First-principles data

Al vacancy near the pseudomorphic Al0.25Ga0.75N/GaN(0001) interface, 6.1 Å into Al0.25Ga0.75N from interface 2, N-face GaN (000-1) / Al0.25Ga0.75N, 4-fold N coordination
functional: TASK
remark: one site in one model; one charge is only metastable; a broken-symmetry spin state; the same calculation in HSE06 missed its lab check
E(+1/0) − E_V, with E_V of GaN: -0.03 eV

N replacing O near the interface of SiO2 on the polar GaN surfaces, SiO2/GaN interface #1 (Ga-polar, (0001)), 1.3 Å on the amorphous SiO2 side, bonded to 1Ga+1Si
functional: HISS
remark: one site in one model; the same calculation in HSE06 missed its lab check
E(0/-1) − E_V, with E_V of GaN: 2.72 eV

an O vacancy near the interface of Al2O3 on GaN(0001), 1.1 Å into the amorphous Al2O3 from interface 1, the Ga face, (0001), of GaN against Al2O3
functional: r2SCAN
remark: one site in one model; a metastable level in HSE06; includes a wider rearrangement of the stack; the same calculation in HSE06 missed its lab check
E(+1/0) − E_V, with E_V of GaN: 1.76 eV

an Al vacancy near the interface of pseudomorphic Al0.5Ga0.5N on GaN(0001), 1.6 Å into the Al0.5Ga0.5N from interface 1, the Ga face, (0001), of GaN against Al0.5Ga0.5N, at a site bonded to 4 N
functional: r2SCAN
remark: one site in one model; the defect moves or rebonds away from this site; the same calculation in HSE06 missed its lab check
E(+3/0) − E_V, with E_V of GaN: 0.11 eV